According to PBEsol ΔSCF on r2SCAN+rVV10 geometries, an F atom (bonded to 2 W of the surface; one of 2 alike) of reacted SF4 (split into S (on W) and 4 × F (on W)) on bare W(110) (coverage 0.88 per nm²) (remark: not checked against measurements; other products may be lower) has a ΔEB(F 1s) + Φ(adsorbate-free surface), relative to the average over 4 F bonded to S in gaseous SF₄ of -4.41 eV.